Computed values

Task: estimate the r²SCAN+rVV10 result for an S atom (in SH; bonded to H, and to Ti of the surface; accepting an H bond from O) of the adsorbed product of the step OH* + H2S → SH* + H2O on hydroxylated anatase TiO2(001), with 4.7 terminal OH per nm² (coverage 0.78 per nm²) (remark: the real surface's full reconstruction is left out; the product may have lower forms).
Answer: S–H bond length 1.35 Å, S–Ti bond length to the surface 2.38 Å, H···A distance as acceptor A in O–H···A 1.94 Å and height along the surface normal, measured from the adsorbate-free slab's topmost heavy atom 0.7 Å